[r2SCAN] tetragonal TiFe4P2 (P42/mnm): first-neighbor distance r(Fe–P) = 2.26 angstrom, first-neighbor distance r(Ti–P) = 2.68 angstrom
[r²SCAN+rVV10] triclinic KAgSn2Br6 (P1): electron occupation of the 5p subshell per tin atom = 1.5, electron occupation of the 4p subshell per bromine atom = 5.4, occupied Br 4p band center relative to the valence band maximum = -2.26 eV